Simulation summary

compound & space group & system & functional & remark & result \\
\hline
beta-NbPd3 & - & (010) facet & RPBE & - & H adsorption energy (RPBE) -0.26 eV; *OH adsorption energy ΔE from RPBE -1.065 eV; difference in adsorption energy (H minus OH) calculated with the RPBE functional 0.81 eV \\
Y5BTe4 & I4/m & - & r2SCAN+rVV10 & - & atomic volume 27.3 Å3/atom \\
gallium(II) oxide (GaO) & Imm2 & - & HSE06 hybrid DFT & - & atomic volume 15.5 Å3/atom \\
Hg4BeSe5 & I-4 & Zn interstitial & a hydrogen-like model (on r2SCAN+rVV10's band mass) & a hydrogen-like estimate & EC − ED 0.00 eV; ionization energy of the deepest defect level, measured from the nearer band edge 0.01 eV \\
Sr8Mn3N8 & C2/m & - & r2SCAN meta-GGA & - & highest magnetic moment on any atom 3.16 μB; magnetisation μ0M 0.03 T; spin polarization ratio at the Fermi energy (absolute value) 90 %; energy of the lowest non-ferromagnetic order relative to the ferromagnetic state -13 meV per magnetic atom \\
Ag2InAlTe4 & I-4 & - & HSE06+D3 & - & calculated bandgap 1.68 eV \\
Sc2Co5GaB2 & P4/mbm & (311) facet, spin-restricted & DFT (PBEsol) & - & surface formation energy 2.55 J/m² \\
Fe8Al3 & R-3m & - & r2SCAN+rVV10 & - & magnetic moment 1.76 μB per atom \\
Ti8NiZn3 & P4/mmm & (001) facet, alternative termination, non-spin-polarized & r2SCAN meta-GGA & - & surface formation energy 1.80 J/m² \\
Rb2SbBr5 & I4mm & (211) facet & r2SCAN+rVV10 & - & surface formation energy 0.20 J/m² \\
InGa2P3 & Cc & - & r2SCAN meta-GGA & - & enthalpy of formation -0.46 eV atom⁻¹ \\
Ba3Sb2O & Pbam & - & G0W0 with spin-orbit coupling & - & calculated bandgap 1.19 eV \\